First-principles data

We ran HISS on H at an interstitial site in amorphous In-Mg oxide (In:Mg = 5:1 at. ratio) (structure 3, 145 atoms per cell) (remark: a learned potential made the glass; not checked against measurements) and found that its transition level below conduction band (+1/-1, between each charge's most stable site, counting only the hydride at -1) is -1.02 eV and its transition level below conduction band (+1/-1, between each charge's most stable site) is -0.82 eV.